Computed values

r²SCAN on r²SCAN+rVV10 geometries gives a C atom (bonded to H and 2 C; one of 5 alike) of intact adsorbed aniline on amorphous Si₃N₄ with surface densities of 4.3 F per nm² and 4.3 NH per nm² (areal coverage of 0.86 per square nanometer) (remark: one small patch, and a learned potential made the glass; the surface is metastable, as it has a lower form) a Bader charge on C in the ground state of 0.08 e, a Bader charge on C in the core-hole state, including the charge of the hole of -1.23 e, a ΔN_Bader of the adsorbate (core-hole state minus ground state, overestimates charge transfer) of 0.11 and a spread of the C 1s initial-state shifts across like atoms (highest minus lowest) of 0.26 eV.

r²SCAN on r²SCAN+rVV10 geometries predicts that a C atom (bonded to H and 2 C, and to 2 W of the surface) of intact adsorbed benzaldehyde on pristine tungsten (110) substrate (areal coverage of 0.88 per square nanometer) has a Bader charge on C in the ground state of -0.32 e, a Bader charge on C in the core-hole state, including the charge of the hole of -1.22 e and a ΔN_Bader of the adsorbate (core-hole state minus ground state, overestimates charge transfer) of 0.81.

r²SCAN on r²SCAN+rVV10 geometries gives a C atom (bonded to H, 2 C and Ru; one of 4 alike) of intact adsorbed (2,4-dimethylpentadienyl)(ethylcyclopentadienyl)ruthenium on pristine molybdenum (110) substrate (areal coverage of 0.89 per square nanometer) (remark: partly dissociated, with a bond stretched by over 18%) a Bader charge on C in the ground state of -0.08 e and a spread of the C 1s initial-state shifts across like atoms (highest minus lowest) of 0.33 eV.

r²SCAN on r²SCAN+rVV10 geometries predicts that a C atom (in C4H12NSi; bonded to 3 H and C; one of 2 alike) of the adsorbed product of the step SiH2(NEt2)2 → SiH2(NEt2)* + NEt2* on clean (100) surface of germanium with p(2×2) ordering of buckled dimers (areal coverage of 0.78 per square nanometer) (remark: the product may have lower forms) has a Bader charge on C in the ground state of 0.02 e, a Bader charge on C in the core-hole state, including the charge of the hole of -1.12 e, a ΔN_Bader of the adsorbate (core-hole state minus ground state, overestimates charge transfer) of 0.16 and a spread of the C 1s initial-state shifts across like atoms (highest minus lowest) of 0.11 eV.

r²SCAN on r²SCAN+rVV10 geometries gives a C atom (in C2H8NSi; bonded to 3 H and N; one of 2 alike) of reacted SiH3(NMe2) (split into C2H8FNSi (with F from the slab, with no bond to the surface) and H (on Si)) on fluorine-passivated Si(100)-2×1 surface with a single F on every dimer atom (areal coverage of 0.85 per square nanometer) (remark: other products may be lower) a Bader charge on C in the ground state of 0.33 e, a Bader charge on C in the core-hole state, including the charge of the hole of -0.73 e and a ΔN_Bader of the adsorbate (core-hole state minus ground state, overestimates charge transfer) of 0.06.

r²SCAN on r²SCAN+rVV10 geometries gives a C atom (bonded to H, O and 2 C) of intact adsorbed AlMe2(OiPr) on bare monoclinic-phase HfO₂ (001) substrate (areal coverage of 0.95 per square nanometer) (remark: the surface is metastable, as it has a lower form; at best metastable, as a reacted form is lower; a bond of the surface opens) a Bader charge on C in the ground state of 0.42 e, a Bader charge on C in the core-hole state, including the charge of the hole of -0.61 e and a ΔN_Bader of the adsorbate (core-hole state minus ground state, overestimates charge transfer) of 0.14.